DFT results

Formula & Space group & System & Method & Result \\
\hline
Pt$_{3}$In$_{7}$ & Im$\bar{3}$m, #229 & point defect Vac$_{Pt}^{0}$, Pt-rich & r²SCAN & formation energy before geometry optimization 2.25 eV; change in total magnetic moment 0.0 μ_B \\
Sr2AgGe3 & Fmmm & neutral Ge vacancy, site 16n at 0.25 0 0.08, Ge-rich & r²SCAN & formation energy before geometry optimization 2.04 eV; change in total magnetic moment 0.0 μ_B \\
GdMg$_{2}$ & Fd$\bar{3}$m, #227 & point defect Vac$_{Mg}^{0}$, Mg-rich & r²SCAN & formation energy before geometry optimization 1.29 eV; change in total magnetic moment 0.5 μ_B \\
YRu$_{2}$Si$_{2}$ & I4/mmm, #139 & point defect Vac$_{Si}^{0}$, Si-rich & r²SCAN & formation energy before geometry optimization 5.08 eV; change in total magnetic moment 0.0 μ_B \\
Ag$_{2}$PdO$_{2}$ & Immm, #71 & point defect Vac$_{Pd}^{0}$, Pd-rich & r²SCAN & formation energy before geometry optimization 2.59 eV; change in total magnetic moment 0.0 μ_B \\
Mn$_{3}$N & Amm2, #38 & point defect Vac$_{Mn}^{0}$, site 4c at 0.32 0 0.39, Mn-rich & r²SCAN & formation energy before geometry optimization 2.73 eV; change in total magnetic moment 3.8 μ_B \\
AgZn$_{2}$AlTe$_{4}$ & I$\bar{4}$2m, #121 & point defect Vac$_{Te}^{0}$, Te-rich & r2SCAN+rVV10 & formation energy before geometry optimization 4.22 eV; change in total magnetic moment 0.0 μ_B \\
4H-Ag & P63/mmc & neutral Ag vacancy, site 2a at 0 0 0, Ag-rich & r²SCAN & formation energy before geometry optimization 0.87 eV; change in total magnetic moment 0.0 μ_B \\
Ag3CuIn4Te8 & P-4 & neutral Ag vacancy, site 1a at 0 0 0, Ag-rich & r2SCAN+rVV10 & formation energy before geometry optimization 0.70 eV \\
wurtzite ZnTe & - & point defect Vac$_{Te}^{0}$, Te-rich & r2SCAN+rVV10 & formation energy before geometry optimization 4.42 eV; change in total magnetic moment 0.0 μ_B \\
wurtzite MgTe & P63mc & neutral Mg vacancy, Mg-rich & r2SCAN+rVV10 & formation energy before geometry optimization 4.54 eV; change in total magnetic moment 2 μ_B \\
HfFeSi & Pnma & neutral Fe vacancy, Fe-rich & r²SCAN & formation energy before geometry optimization 2.17 eV; change in total magnetic moment -2.2 μ_B \\